Calculated properties

Task: estimate the r2SCAN result for the V(Si)-Te(Si) associate in diamond cubic silicon in Fd-3m, cubic (total magnetization (μB): 2 for q = 0, 1 for q = -1) (remark: the spin is unsure; such values missed their lab check).
Answer: free-to-bound emission linewidth at 0 K (hole capture in charge state -1) 0.11 eV